Calculated properties

crystal & symmetry & system & functional & remark & result \\
\hline
Rh3Al & P4/mbm & - & HSE06 hybrid DFT & - & calculated band gap 0.00 eV \\
TiZr$_2$SSe$_5$ & Cm & P = 0.5 GPa & r²SCAN+D3(BJ) & - & lowest optical-branch frequency at the BZ center (negative for an imaginary mode) 56.18 cm⁻¹ \\
PbBa$_4$O$_5$ & I4 & (001) in-plane biaxial strain of +3% & r2SCAN meta-GGA & - & lowest optical-branch frequency at the BZ center (negative for an imaginary mode) -100.5 cm⁻¹; mean clamped-ion dielectric constant 4.469; static refractive index n(0) averaged over directions 2.114; extraordinary minus ordinary refractive index -0.033 \\
Pb2ZnO2I2 & C2/m & - & rVV10 & - & volume per atom 25.0 A^3/atom \\
ordered Sc$_{0.4}$In$_{0.4}$Al$_{0.2}$N & R3m & - & PBEsol0 & - & volume per atom 10.9 A^3/atom \\
GaCsTe$_2$ & C2/c & - & PET-OMAD-S (machine-learned potential) & - & volume per atom 38.9 A^3/atom \\
ordered Sc$_{0.5}$Al$_{0.5}$N & P4/mmm & P = 4 GPa & r2SCAN meta-GGA & - & volume per atom 9.9 A^3/atom \\
Pb2CdSeSTe & #8 & - & HSE06 hybrid DFT & - & calculated band gap 0.83 eV \\
cadmium selenide & Fm$\bar{3}$m & (110) in-plane biaxial strain of +1.2% & MS2 & - & N(E) within ~0.2 eV of E$_F$ 0.208 states/eV per atom; ⟨v$_F$⟩ 3.390 10⁵ m/s; strain-induced change in total energy 2.169 meV atom⁻¹; average in-plane stress (tensile positive) 1.330 GPa \\
indium vanadate & F$\bar{4}$3m & - & vdW-DF2 & - & ΔH$_f$ -2.09 eV per atom \\
Ga2AlBN4 & P-42m & - & r2SCAN meta-GGA & without LO-TO splitting & highest phonon wavenumber at q = 0 (without LO–TO splitting) 767 cm⁻¹ \\
TaZnBi & I4/mmm & - & HSE06 hybrid DFT & - & lowest optical-branch frequency at the BZ center (negative for an imaginary mode) 69.19 cm⁻¹ \\
GaIn$_2$TeSe$_2$ & P3m1 & - & r²SCAN+D3(BJ) & without LO-TO splitting & highest phonon wavenumber at q = 0 (without LO–TO splitting) 259 cm⁻¹ \\
TaRu5Si4 & P4/mmm & +0.75% biaxial strain in the (110) plane & r2SCAN meta-GGA & - & lowest optical-branch frequency at the BZ center (negative for an imaginary mode) 13.79 cm⁻¹ \\
TlAgNa$_2$Br$_5$Cl & P1 & - & r²SCAN+SOC & - & ΔH$_f$ -1.17 eV per atom \\
Ga$_4$Mn & Im$\bar{3}$m & - & r²SCAN+rVV10 & - & volume per atom 17.1 A^3/atom \\